Calculated properties

When BaCaHgBi2 (space group Cmc21) is calculated with r2SCAN+rVV10, the absorptive part of the interband relative permittivity at 0.5 eV is 3.0, the absorptive part of the interband relative permittivity at 0.75 eV is 3.0, the absorptive part of the interband relative permittivity at 1 eV is 4.4, the absorptive part of the interband relative permittivity at 1.25 eV is 5.9, the absorptive part of the interband relative permittivity at 1.5 eV is 8.2 and the absorptive part of the interband relative permittivity at 2 eV is 22.
When Sc5PdIn4 (space group P4/mmm) is calculated with r2SCAN meta-GGA, the absorptive part of the interband relative permittivity at 3 eV is 12 and the absorptive part of the interband relative permittivity at 5 eV is 11.
We ran r2SCAN meta-GGA on BaScPd (space group P4/nmm) and found that its absorptive part of the interband relative permittivity at 0.5 eV is 40, its absorptive part of the interband relative permittivity at 0.75 eV is 26, its absorptive part of the interband relative permittivity at 1 eV is 22, its absorptive part of the interband relative permittivity at 1.25 eV is 27, its absorptive part of the interband relative permittivity at 1.5 eV is 23 and its absorptive part of the interband relative permittivity at 2 eV is 11.
When CaLaCu3 (space group Cmcm) is calculated with r2SCAN meta-GGA, the absorptive part of the interband relative permittivity at 3 eV is 7.6 and the absorptive part of the interband relative permittivity at 5 eV is 3.7.